Calculated properties

Crystal; Space group; Case; Theory; Remark; Result
pristine C54 TiSi2(001); -; Al atom (bonded to O and 2 C, and to Si and 2 Ti of the surface) of intact adsorbed AlMe2(OiPr), coverage 0.64 × 10¹⁴ cm⁻²; PBEsol ΔSCF on r²SCAN+rVV10 geometries; "its lab check passed, but had no case like this; the thin slab distorts; the surface is metastable, as it has a lower form; its calibration, in a metal, may not carry over; a bond of the surface opens"; Al 2p3/2 BE (vs. EF, one-point calibration to experiment) 73.62 eV
Si(100)-(2×1):H with one H per dimer atom; -; reaction GeCl4 → GeCl3* + Cl* (opening one of the surface's Si-Si bonds), in-plane cell area 1.18 nm², pressure of the gas 10 Pa; transition-state theory on ωB97M-V//r²SCAN+rVV10; "r2SCAN+rVV10 missed its lab check on sticking probabilities; from a constrained structure, not a true saddle; with estimated vibrations"; "log10 of net reaction events per site per second at 150 °C, disregarding competing reactions -17.1; log10 of net reaction events per site per second at 250 °C, disregarding competing reactions -13.7; log10 of net reaction events per site per second at 350 °C, disregarding competing reactions -11.4; log10 of net reaction events per site per second at 450 °C, disregarding competing reactions -9.7"
removal of OAc from gaseous Mo(OAc)3 to leave Mo(OAc)2; -; -; B2GP-PLYP-D3(BJ)//ωB97X-D3(BJ); not checked against measurements; D_0 4.17 eV
clean Si0.75Ge0.25(001)-(2×1), coherently strained to the Si lattice constant (−1.0%); -; reaction SiH2Cl2(g) → SiHCl2* + H* (dissociative adsorption) at the two atoms of one dimer (bare Ge and bare Ge), 2.36 nm² surface cell; HSE06-D3(BJ)//r²SCAN+rVV10; "not checked against measurements; one random arrangement of the alloy"; "adsorption energy before reaction (negative if bound) -0.62 eV; reaction energy ΔE, separated reactants → product -1.96 eV"
Rh; Fm-3m; under a constant hydrostatic tension of 2 GPa, in shear on (111) along [11-2], other stresses relaxed, stress and strain counted from the hydrostatic state; DFT-r2SCAN; -; "shortest Rh–Rh bond length at peak stress among bonds present in the unstrained crystal 2.65 angstrom; largest separation of initially neighboring rhodium atoms at the highest stress reached 2.90 angstrom"
CHCCHCHCHO adsorbate on Mo(110); -; -; detailed balance with unit sticking on rev-vdW-DF2; this method missed its lab check on binding energies; "log10 of the thermal desorption rate constant k_des in s⁻¹ at 200 °C -45.7; log10 of the thermal desorption rate constant k_des in s⁻¹ at 300 °C -34.1; log10 of the thermal desorption rate constant k_des in s⁻¹ at 400 °C -26.0"
Y-doped wurtzite Al0.75Sc0.25N with Y on 8.33% of cation sites; -; (0001) film with εxx = εyy = -1% in the film plane, one Al32Sc12Y4N48 SQS supercell, all dipoles reversed together via the layered hexagonal structure; DFT-r2SCAN; not checked against measurements; "transition-state energy for polarization switching, relative to the initial polar state 351.1 meV per formula unit; energy of the switched state referenced to the as-built state, dopants staying on the same sites 14.4 meV per formula unit"
a shorted capacitor of wurtzite Al0.75Y0.25N (0001) between Si-ended CoSi2(111) electrodes; -; 8 cation planes thick, ordered alloy with zigzag chains of the rarer cation, fluorite-type CoSi2 strained to fit the film, abrupt single-domain model, at the interface that the polarization points toward; r²SCAN+rVV10; "not checked against measurements; an electrode reconstructed"; "areal density of Al(film)–Si(electrode) contacts 8.1 per nm²; shortest Al(film)–Si(electrode) distance 2.54 angstrom; average length of interfacial contacts between Al atoms of the film and Si atoms of the electrode 2.65 angstrom; areal density of Al(film)–Co(electrode) contacts 2.7 per nm²; shortest Al(film)–Co(electrode) distance 2.85 angstrom; average length of interfacial contacts between Al atoms of the film and Co atoms of the electrode 2.85 angstrom"
amorphous InGaZnO4 (cooled at 3 K/ps); -; "O atom (bonded to 3 In and 1 Ga; 3.33 Å from the defect) at interstitial H (charge +1; as a hydroxyl; nearest metals Ga at 2.5 Å, Ga at 2.5 Å, In at 2.7 Å, In at 2.7 Å and In at 3.0 Å)"; DFT-r2SCAN; "not checked against measurements; a learned potential made the glass; without the cell's charged background, about 0.2 eV higher per unit of positive charge; with the core hole its sign may differ"; "O 1s binding energy shift without final-state effects, relative to the O average in the defect-free film 0.33 eV; O 1s binding energy shift without final-state effects, relative to the same atom in the absence of the defect 0.03 eV"
orthorhombic niobium boride (Nb2B3); Cmcm, No. 63; r2SCAN-relaxed structure, c < a < b; HSE06 + Boltzmann transport with a constant mean free path; the same calculation in r2SCAN missed its lab check; "apparent carrier concentration from the magnitude of the mean Hall coefficient at 295 K 12.6 ×10²² cm⁻³; μH/λ at 295 K (mean free path λ in nm) 0.451 cm² V⁻¹ s⁻¹"
protolytic elimination of HBr from MoO2Br2 + HCl to form MoO2BrCl in the gas phase; -; -; PBE0-D3(BJ)//ωB97X-D3(BJ); the same calculation in ωB97M-V missed its lab check on transition metals' reaction enthalpies; ΔHr(T = 298 K) 5.7 kJ mol⁻¹
isolated neutral Xe–Ta atom pair; -; lowest-energy electronic solution found, vs. two non-interacting atoms; scalar-relativistic LDA; "not checked against measurements; lacks spin-orbit coupling, which matters here"; "V(r = 2 Å) 5.590 eV; V(r = 2.2 Å) 2.135 eV; V(r = 2.4 Å) 0.652 eV; V(r = 2.6 Å) 0.068 eV; V(r = 2.8 Å) -0.136 eV; V(r = 3 Å) -0.194 eV"
adsorbate-free W (110) facet; -; "Cl atom (in Cl3MoO; bonded to Mo, and to 2 W of the surface) of the adsorbed product of the step MoOCl4 → MoOCl3* + Cl*, coverage 0.88 × 10¹⁴ cm⁻²"; PBEsol ΔSCF on r²SCAN+rVV10 geometries; "not checked against measurements; not fully relaxed in its magnetic state; the product may have lower forms"; Cl 2p3/2 CLS vs. Mo-bonded Cl in gas-phase MoOCl4 (WF of the adsorbate-free surface added) -1.65 eV
the reaction CH2CO* + O* → CHCO* + OH* on Co(0001); -; -; rev-vdW-DF2; not checked against measurements; energy change of the surface reaction, each species adsorbed on its own -0.21 eV
clean (100) surface of TiN; -; "bis(ethylcyclopentadienyl)ruthenium adsorbed on a full inhibitor layer of thiophene (bound by thiophene → C4H3S* + ½ H2; 3.9 per nm²), less one molecule per cell,, 1.78 nm² supercell"; rev-vdW-DF2//r²SCAN+rVV10; not checked against measurements; molecular adsorption energy (negative if bound) -1.00 eV
the gas-phase dissociative electron attachment e⁻ + Si(NCO)2 → Si(NCO) + NCO⁻; -; -; r²SCAN-D4//ωB97X-D3(BJ); not checked against measurements; 0 K thermochemical threshold energy 1.26 eV
isolated neutral Pd–La atom pair; -; energies in the center-of-mass system, collision at zero impact parameter, lowest state found; scalar-relativistic ωB97M-V; not checked against measurements; "r_min at 1000 eV 0.722 angstrom; r_min at 3000 eV 0.524 angstrom"
aqueous oxidation of the Si-Si bond of SiH2(OH)-Si(SiH3)2GeH3 (a cluster model of SiGe) by peracetic acid; -; 3 additional explicit water molecules, 1 M etchant, single-step oxidation, alternative to the lowest pathway found; LC-ωPBE-D3(BJ)/SMD//B3LYP-D4; this method missed its lab check; ΔG‡(25 °C, largest rise from reactants or any earlier minimum) 108.0 kJ mol⁻¹
Pt(MeCp)Me3 adsorbed on hydroxylated wurtzite ZnO(10-10), with 3.0 terminal OH, 3.0 bridging OH and 3.0 H2O per nm²; -; coverage 0.75 per nm², intact; r²SCAN+rVV10; not checked against measurements; adsorption energy, negative when adsorption is favourable -0.73 eV
hexagonal tantalum disilicide; P6_222, No. 180; off-center substitutional N at the Si site; RPBE + defect scattering theory; not checked against measurements; direction-averaged residual resistivity per atomic percent in the dilute limit 67.0 μΩ cm per at.%
HfO2 (polar orthorhombic Pca2₁) doped with Ba on 3.12% of the cation sublattice and charge-balanced by vacancies on 1.56% of O sites; -; (001) thin film under -3% biaxial strain, one quasirandom Hf31BaO63 supercell; DFT (LDA); not checked against measurements; "lattice constant a 5.046 angstrom; cell parameter b 4.829 angstrom; c-axis lattice parameter 5.133 angstrom"
a 3-atom Ti cluster on monolayer h-BN; -; lowest flat-lying form; r²SCAN+rVV10; -; "closest Ti···Ti contact within the cluster 2.40 angstrom; distance to the nearest surface N atom 2.15 angstrom; total Bader charge of the cluster 1.49 e; ms of the cluster (Hirshfeld, net) 2.1 Bohr magnetons; adhesion energy relative to the free cluster frozen in its supported geometry (positive = bound) 2.79 eV"
cyclo[CH2CH2CH2CH2CH2]* → cyclo[CH2CH2CH2CH2CH]* + H* on Cu(111); -; -; optB88-vdW//rev-vdW-DF2; not checked against measurements; energy change of the surface reaction, each species adsorbed on its own 1.01 eV
CH2CHCCH2O(ads) → CHCHCCH2O(ads) + H(ads) on the Ru(10-15) surface; -; -; rev-vdW-DF2; this method missed its lab check; forward activation barrier from the adsorbed reactant 0.24 eV